{"compound": "Li6S2Se", "space_group": "I4/mmm", "method": "PBEsol", "ΔH_f [eV per atom]": -1.3}